First-principles data

Compound & System & Theory & Mean length of the stretching bonds [Å] \\
\hline
hydroxylated α-cristobalite SiO2(101) (single silanols, 4.9 OH/nm²) & band of the O-H stretch of OH bonded to Si (one mode per cell) at the reacting site before the step O-Hf(C5H5)(OH)2* + H2O → O-Hf(OH)3* + CpH (earlier: HfCp(NMe2)3 binds at O-H and loses NMe2 as HNMe2, then H2O replaces the grafted group's NMe2 with OH, releasing HNMe2 (twice)), 1.6 nm² cell & rev-vdW-DF2 & 0.976 \\